Computed values

V2MoFe in Fm-3m, #225
functional: LDA
calculated Eg: 0.00 eV

Cu2HgGeTe4 in Pmn2_1, #31
functional: GGA-PBEsol
V/N: 28.1 A^3/atom

BaZrN2, (100) film, about 10 Å thick, with Sr for the outermost Ba
functional: sX-LDA
electron affinity χ: 1.76 eV

YZn4Ga2 in Cmmm, #65
functional: r²SCAN
a-axis length: 4.064 Å
length of lattice vector b: 14.42 Å
lattice parameter c: 4.031 Å
volumetric mass density: 6.886 g/cm^3
average nearest-neighbour interatomic distance: 2.579 Å
shortest interatomic distance: 2.429 Å

Sr3In4Ga2 in C2/m, (010) surface, 7.3 Å film
functional: r²SCAN+SOC
vacuum work function: 3.52 eV

Sr3Ti2O6 in I4/mmm
functional: HISS
D(E) averaged from about 0.4 eV below to about 0.4 eV above EF: 0.130 states/eV per atom

TiHg2Cd in P4/mmm, #123
functional: SOGGA
D(E) averaged from about 0.4 eV below to about 0.4 eV above EF: 0.835 states/eV per atom
spin polarization P close to the Fermi level: -3.14 %
maximum site-projected spin moment: 0.501 μB

NiCu5 in Amm2, #38, neutral copper vacancy defect (Vac_Cu) (site 3 of 5), 36-atom supercell
functional: optB88-vdW
D(E) averaged from about 0.4 eV below to about 0.4 eV above EF: 0.506 states/eV per atom